Calculated properties

1. gaseous Co(SiCl3)(CO)⁺, rearranged, cation of: carbonyl(trichlorosilyl)cobalt: ωB97M-V//ωB97X-D3(BJ) ground-state 2S + 1 value 2
2. gaseous VS2⁺, rearranged, cation of: vanadium disulfide: ωB97M-V//ωB97X-D3(BJ) (remark: spin-contaminated) ground-state 2S + 1 value 3
3. gaseous RuCp(allyl)⁻, anion of: (allyl)(cyclopentadienyl)ruthenium: ωB97M-V//ωB97X-D3(BJ) ground-state 2S + 1 value 2
4. gaseous Zn(NEtMe)⁺, cation of: (ethylmethylamido)zinc: ωB97M-V//ωB97X-D3(BJ) (remark: the ion is at best metastable) ground-state 2S + 1 value 3